Simulation summary

- HfVGe, film with its surfaces parallel to the (001) planes, about 7 Å thick (on the ordered crystal's own axes): MS2 work function 3.26 eV
- hexagonal TaMoCo₆ (space group No. 187), neutral Co monovacancy (V(Co)) (site 2 of 2), 24-atom cell: LDA mean density of states in a window of roughly ±0.4 eV centred on E_F 1.021 states/eV per atom